When ZnCo3Fe8O16 [P-4m2] is calculated with r2SCAN+U, the density is 5.20 g/cm³ and the energy above competing phases is 8 meV/atom.
We ran r2SCAN meta-GGA on Ca2Al3Ge [R-3m] and found that its formation energy is -0.4 eV per atom.
We ran r2SCAN meta-GGA on the (105) surface of FeCo6 [I4/mmm] and found that its surface energy is 2.7 J/m².
When PbMgO3 [R3c] is calculated with r2SCAN meta-GGA, the electronic permittivity is 5.29, the lowest optical vibration at Γ is 134 cm⁻¹ and the highest vibration at Γ, with the longitudinal shift is 613 cm⁻¹.
When La5Sb3 [P6_3/mcm] is calculated with r2SCAN+rVV10 (remark: the magnetic order is undecided), the largest atomic moment is 0.29 μB, the magnetisation is 0.07 T, the size of the spin polarisation at Fermi level is 16 % and the lead of parallel spins over the best other order is 1 meV per magnetic atom.
We ran r2SCAN+rVV10 on anti-Th3P4-type Gd4Bi3 and found that its largest atomic moment is 7.41 μB, its magnetisation is 1.72 T, its size of the spin polarisation at Fermi level is 100 % and its lead of parallel spins over the best other order is 97 meV per magnetic atom.
We ran r2SCAN meta-GGA on Sc3AgGa2 [P-3m1] and found that its density is 5.52 g/cm³, its energy above competing phases is 28 meV/atom, its cohesive energy is 3.98 eV/atom and its states at Fermi level is 0.61 per eV per atom.
When AgCd2GaSe2S2 [Fmm2] is calculated with HSE06 hybrid DFT, the calculated least direct gap is 1.80 eV and the calculated band gap with spin-orbit coupling is 1.75 eV.
When Si2BP [I-42d] is calculated with HSEsol, the calculated least direct gap is 0.85 eV, the density is 2.72 g/cm³ and the energy above competing phases is 46 meV/atom.
When Mo3Co3N [Fd-3m] is calculated with GGA-PBEsol, the formation energy is -0.2 eV per atom.
We ran r2SCAN meta-GGA on the (100) face of tetragonal lanthanum vanadate and found that its surface energy is 0.5 J/m².
We ran r2SCAN+rVV10 on Ca3Ag2Zn2P4 [P-3m1] and found that its formation energy is -0.8 eV per atom.
We ran r2SCAN meta-GGA on the (111) face of Ba3SrRu2O9 [C2/c] (remark: may be polar) and found that its surface energy is 1.0 J/m².
When the (101) surface of AgCd2GaSe4 [I-42m] is calculated with r2SCAN+rVV10, the surface energy is 0.5 J/m².
We ran r2SCAN meta-GGA on rhombohedral PrZnPO and found that its formation energy is -2.0 eV per atom.
We ran HSE06 hybrid DFT on beta-Zr2N2S and found that its calculated least direct gap is 2.63 eV.